First-principles data

r2SCAN+rVV10 with HSE06 band edges predicts that Te vacancy in TlBiTe2 (space group R-3m) (in the growth that favours it most) (remark: further charges may be stable) has a formation energy with the Fermi level at midgap of 1.17 eV. r2SCAN with HSE06 band edges gives Si_Be in CdBeSi2P4 (space group I-4) (in the growth regime where the defect forms most readily) (remark: further charges may be stable) a formation energy with the Fermi level at midgap of 0.67 eV. r2SCAN with HSE06 band edges gives As_Ga in CuAu-ordered GaAs0.5P0.5 (in the growth regime where the defect forms most readily) (remark: further charges may be stable) a formation energy with the Fermi level at midgap of 1.69 eV. r2SCAN with HSE06 band edges gives P_C in CaB2C2 (space group I4/mcm) (in the growth regime where the defect forms most readily) a formation energy with the Fermi level at midgap of 2.10 eV. r2SCAN with HSE06 band edges predicts that Mg_Al in Al4C2SeS (space group I-4) (in the growth regime where the defect forms most readily) has a formation energy with the Fermi level at midgap of 2.58 eV. r2SCAN+rVV10 with HSE06 band edges predicts that Se vacancy in Ag2Ga2Te3Se (space group C2) (in the growth that favours it most) has a formation energy with the Fermi level at midgap of 1.78 eV. r2SCAN with HSE06 band edges gives La on Ca's site in SrCaO2 (space group I41/amd) (in the growth that favours it most) (remark: further charges may be stable) a formation energy with the Fermi level at midgap of -1.48 eV. r2SCAN with HSE06 band edges gives Br_Se in Rh2HgSe4 (space group Fd-3m) (in the growth regime where the defect forms most readily) (remark: further charges may be stable) a formation energy with the Fermi level at midgap of 0.63 eV.